Calculated properties

When NbPt2 on ZnTe(110) is calculated with r2SCAN meta-GGA, the interface energy is 1.15 J/m2.